First-principles data

With HSEsol, we obtain for Sr2PdIn2 in C2/m a calculated band-gap energy of 0.0 eV. With hybrid DFT (HSE06), we obtain for the (010) face of Ba$_{3}$Au$_{4}$Cu$_{2}$ in C2/m, #12 (6.9 Å thick) a calculated band-gap energy of 0.0 eV.